First-principles data

intermetallic MgTaRuIr in F-43m, no. 216 by LDA -> formation energy -0.51 eV per atom
Al$_5$Ga$_2$P$_6$As in R3m, no. 160, at 3 GPa by r2SCAN -> theoretical band gap 1.57 eV
Ta$_4$Al$_2$CN in P-31m, no. 162 by PET-OMat-S (machine-learned potential) -> volume 14.3 Å³ per atom
Si$_2$H$_7$NS in Cc, no. 9 by TASK -> mean electron effective mass 0.75 electron masses